DFT results

* reaction CCH2CH2CCCH2CHC* + O* → CCH2CH2CCCHCHC* + OH* on the Ru(0001) surface: rev-vdW-DF2 (remark: not checked against measurements) reaction energy for separately adsorbed reactants and products 0.57 eV